Relaxed structures from a DFT study of the reaction SiH2Cl2* → SiHCl2* + H* on Si-terminated TaSi2(10-12) precovered with 15.7 F per nm²

They can include metastable forms and reference structures, such as a clean host or a free molecule. Learned potentials proposed many of the starting structures, and made any amorphous part.

A slab (F24Si60Ta27), relaxed in rev-vdW-DF2 with the first 45 atoms held:
111
Lattice="14.3049 0 0 -4.6427 10.6756 0 0 0 25" pbc="T T F"
Si 10.787 1.638 6
Si 6.519 2.264 6.038
Si -0.298 5.197 6
Si 9.74 5.822 6.038
Si 2.923 8.755 6
Si -1.344 9.381 6.038
Si 13.721 0.529 6.488
Si 2.636 4.087 6.488
Si 5.857 7.646 6.488
Ta 8.317 0.564 6.88
Si 4.068 1.101 6.86
Ta 11.538 4.123 6.88
Si 7.289 4.66 6.86
Ta 0.454 7.681 6.88
Si 10.509 8.218 6.86
Ta 0.257 3.004 7.31
Ta 3.478 6.563 7.31
Ta 6.698 10.121 7.31
Ta 1.67 0.107 7.74
Ta 4.891 3.665 7.74
Ta 8.112 7.224 7.74
Si 9.069 3.049 7.759
Si -2.015 6.607 7.759
Si 1.205 10.166 7.759
Si 12.182 1.921 8.132
Si 1.098 5.48 8.132
Si 4.319 9.038 8.132
Si 6.761 2.045 8.581
Si 2.493 2.671 8.62
Si 9.981 5.604 8.581
Si 5.714 6.229 8.62
Si -1.103 9.162 8.581
Si 8.935 9.788 8.62
Si 9.695 0.936 9.069
Si -1.389 4.494 9.069
Si 1.831 8.053 9.069
Si 0.042 1.508 9.442
Si 3.263 5.067 9.442
Si 6.483 8.625 9.442
Ta 4.291 0.971 9.461
Ta 7.512 4.53 9.461
Ta 10.733 8.088 9.461
Ta 10.536 3.411 9.891
Ta -0.548 6.97 9.891
Ta 2.672 10.528 9.891
Ta 11.936 0.544 10.325
Ta 0.859 4.096 10.342
Si 8.272 6.975 10.31
Si -2.805 10.589 10.297
Si 5.017 3.436 10.366
Ta 4.08 7.668 10.365
Si 8.175 2.308 10.722
Si 11.401 5.877 10.716
Si 0.324 9.444 10.7
Si 6.034 6.021 11.077
Si 9.158 9.636 11.154
Si 2.769 2.508 11.303
Si 12.749 3.127 11.277
Si 1.682 6.683 11.323
Si 4.939 10.193 11.257
Si 5.697 1.337 11.619
Si -2.183 8.482 11.638
Si 8.883 4.866 11.708
Ta 0.348 1.438 11.928
Ta 3.583 5.028 12.023
Ta 6.783 8.439 12.002
Si -0.797 5.551 12.135
Si 2.379 9.086 12.109
Si 10.282 2.015 12.197
Ta 3.365 0.186 12.326
Ta 9.795 7.421 12.339
Ta 6.564 3.755 12.389
Ta 7.916 0.818 12.837
Ta 11.127 4.525 12.906
Ta -0.001 8.083 12.87
Si 12.362 0.837 13.007
Si 4.327 7.506 12.997
Si 1.266 4.509 13.098
Si -3.764 9.969 13.246
Si 6.049 5.968 13.45
F 0.755 2.9 13.612
F 8.12 7.623 13.557
F 7.151 9.934 13.597
Si 8.331 3.039 14.188
F 5.366 2.905 14.256
F 3.862 0.634 14.439
Si 4.07 3.977 14.351
F 9.696 4.011 14.548
F 6.425 0.405 14.597
F 12.282 3.427 14.621
Si 11.096 7.237 14.558
Si 0.418 10.098 14.581
F 4.321 10.408 14.578
F -1.678 7.917 14.667
F 11.633 5.658 14.774
F 0.781 7.149 14.76
Si 4.224 8.776 14.933
F -3.89 9.974 14.879
Si 12.205 1.844 15.087
F 3.02 3.061 15.164
Si 0.931 5.537 15.192
F 4.626 4.94 15.535
F 7.848 2.948 15.725
F 2.912 8.703 15.832
F 10.869 1.725 15.945
F 5.467 8.57 15.901
F 10.501 7.481 16.015
F 13.424 1.695 16.089
F -0.359 5.236 16.064
F 0.268 9.785 16.135
F 2.137 5.635 16.217
